DFT results

Q: What does r2SCAN with HSE06's shift give for a-InSnWOx (In:Sn:W = 68:26:6) (remark: a learned potential made the glass)?
A: The calculated Tauc band gap is 2.49 eV and the RI at 633 nm is 2.119.